Compound	Symmetry	Method	ρ [g/cm³]	Mean NN distance [Å]	Cell parameter a [Å]	b-axis length [Å]	c lattice constant [Å]	Average distance d_avg from Sb to the 4 nearest atoms [Å]
InGa2Sb3	Cmc21	DFT (r2SCAN)	5.559	2.682	4.417	22.99	7.290	2.718